First-principles data

PBEsol+SOC run on Cl6Na2Os [#148], -1.5% biaxial strain in the (0001) plane, other dimensions held finished: largest local spin magnetic moment μ_spin = 1.057 μ_B, maximum absolute site-resolved orbital moment m_orb = 0.348 μ_B
PBEsol run on ordered In0.5Al0.5Sb0.5As0.5 [#25], on the lattice of InGaSbAs finished: average electron effective mass = 0.04 m₀
LDA run on Cs3RbOI2 [Immm], on the lattice of Cs3RbOBr2 finished: calculated lowest direct bandgap = 0.877 eV
PBEsol run on Ag4GeSe2Te4Ti [#8] finished: volume = 28.1 Å³ per atom
N12 run on Co2Mo3Ru10Ta [#139], at 7.5 GPa finished: average DOS within approximately ±0.4 eV of the Fermi level = 0.988 states/eV per atom
r2SCAN run on KNbS3 [#38], -1.2% uniaxial strain along [001] (remark: doubtful: it relaxed to a cell whose proportions differ from the given one's by over 8%) finished: volume = 24.7 Å³ per atom
HSE06 run on K3Ag3SbAs [R3m], at 3 GPa finished: optical absorption threshold at 10 per micron = 2.229 eV, R at 589 nm = 30.41 %, refractive index at 589 nm = 3.419, imaginary part of the refractive index at 589 nm = 0.354, refractive index at 193 nm = 1.053, imaginary part of the refractive index at 193 nm = 1.409
PBEsol run on Rb2LiCrI6 [P-3m1], -0.75% biaxial strain in the (0001) plane finished: lattice strain Δd/d0 of the (0001) planes = 0.185 %
r2SCAN run on LiNaS2Zn [#156] finished: formation energy from the elements = -1.27 eV/atom
BEEF-vdW run on BiSc2Te3Y2 [#65] finished: formation energy from the elements = -1.04 eV/atom
PBEsol+DMFT run on AlCoTi3W [#38] finished: calculated energy gap = 0.00 eV
r2SCAN run on N2Si [#205], +2.4% uniaxial strain along [001] finished: mh* (harmonic average over directions) = 0.702 m₀, strain-induced change in total energy = 8.597 meV atom⁻¹, tension-positive uniaxial stress = 15.67 GPa
LDA run on CaAs [P63/mmc], started as NiAs type finished: formation energy from the elements = -0.85 eV/atom
PET-OMat-S (machine-learned potential) run on LaFe2Ge [P63/mmc] finished: volume = 19.3 Å³ per atom
PBEsol+DMFT run on O3RuSr [#74] finished: largest screened d-shell local moment in the paramagnetic phase = 1.207 μ_B, largest equal-time local magnetic moment of any d shell = 1.852 μ_B, mass enhancement factor = 2.552
PET-OMAD-S (machine-learned potential) run on ZrNbSi2P2 [P4mm] finished: volume = 15.7 Å³ per atom
vdW-DF-cx run on Al2HfO6Pb [#38] finished: formation energy from the elements = -2.85 eV/atom
HSE12 run on HfN2O8Sr [#147] finished: optical absorption threshold at 10 per micron = 6.391 eV, R at 589 nm = 8.534 %, refractive index at 589 nm = 1.825, imaginary part of the refractive index at 589 nm = 0.000, refractive index at 193 nm = 2.377, imaginary part of the refractive index at 193 nm = 0.177
OFR2 run on ZnY2Pd3 [P4/mmm], on the lattice of MgY2Pd3 (remark: doubtful: the k-mesh, or the interpolation on it, may be too coarse) finished: average DOS within approximately ±0.2 eV of the Fermi level = 0.531 states/eV per atom
r2SCAN run on N3Ta2Ti2 [#139] finished: volume = 11.3 Å³ per atom
PET-OMat-S (machine-learned potential) run on Co8Ga2InTi2Zn3 [#139] finished: elastic stiffness constant C44 = 97.26 GPa, ν_VRH = 0.306, longitudinal wave velocity of the polycrystalline aggregate = 5.589 km s⁻¹, transverse sound velocity vt of the polycrystalline aggregate = 2.956 km s⁻¹, Debye characteristic temperature from elastic data = 423.9 K
mBEEF run on Hf4Fe3Pt [Pmmm] finished: magnetization M = 0.24 Bohr magnetons per atom
r2SCAN+D3(BJ) run on C8H7ClO2Ru [P-1] (remark: doubtful: the cell isn't fully relaxed) finished: average electron effective mass = 3.27 m₀
SevenNet-0 (machine-learned potential) run on CrMn2S6Sn [#146] finished: formation energy from the elements = -0.52 eV/atom